Task: estimate the r2SCAN result for an extra Pt atom in amorphous Ru70Ta30 (relaxed from the largest voids, mean over sites) (remark: a learned potential made the glass).
Answer: net atomic charge of Pt at its resting site from Bader analysis -1.11 e, atomic volume of Pt at its relaxed site from Bader analysis 18.3 Å^3, Pt magnetic moment at the energy minimum 0 Bohr magnetons and distance from Pt to its nearest neighbor at rest 2.56 Å

Q: What does r2SCAN on r2SCAN+rVV10 geometries give for a surface Pt atom (bonded to 9 Pt, and to O of the adsorbate; 0.1 Å above the adsorbate-free surface's top heavy atom; one of 3 alike) beside intact adsorbed RuO4 on clean Pt(111) surface (coverage 0.94 per nm²)?
A: The Bader atomic charge q(Pt) in the electronic ground state is 0.19 e and the Bader charge on Pt in the core-hole state, including the charge of the hole is 0.20 e.

Q: What does r2SCAN give for Pt on Ti's site in amorphous TiB2 (mean over sites) (remark: a learned potential made the glass)?
A: The Bader effective charge of Pt, positive for electron loss is -0.70 e, the V_Bader(Pt) is 18.2 Å^3, the magnetic moment per Pt atom is 0 Bohr magnetons and the shortest interatomic distance from Pt is 2.19 Å.

Q: What does r2SCAN give for interstitial Pt in amorphous Ta₃₉Al₁₄N₄₇ (relaxed from the largest voids, mean over sites) (remark: a learned potential made the glass)?
A: The net atomic charge of Pt at its resting site from Bader analysis is -1.89 e, the atomic volume of Pt at its relaxed site from Bader analysis is 23.8 Å^3, the Pt magnetic moment at the energy minimum is 0 Bohr magnetons and the distance from Pt to its nearest neighbor at rest is 2.34 Å.

Q: What does r2SCAN on r2SCAN+rVV10 geometries give for a Pt atom (in a molecule with no bond to the surface; bonded to 8 C) of intact adsorbed Pt(MeCp)Me3 on bare NiAl(110) (coverage 1.08 per nm²)?
A: The Bader atomic charge q(Pt) in the electronic ground state is 0.49 e.

Q: What does r2SCAN give for interstitial Pt in amorphous W₃₉Si₂₃N₃₈ (relaxed from the largest voids, mean over sites) (remark: a learned potential made the glass)?
A: The net atomic charge of Pt at its resting site from Bader analysis is -0.76 e, the atomic volume of Pt at its relaxed site from Bader analysis is 21.1 Å^3, the Pt magnetic moment at the energy minimum is 0 Bohr magnetons and the distance from Pt to its nearest neighbor at rest is 2.17 Å.